When orthorhombic SnZrS$_4$ (space group Pmc2$_1$, No. 26) is calculated with HSE06+D3, the calculated smallest direct gap is 1.721 eV.
When the (010) surface of monoclinic HgCu$_2$GeSSe$_3$ (space group Cm, No. 8) (thickness t = 4.0 Å) is calculated with HSE06, the calculated smallest direct gap is 2.148 eV.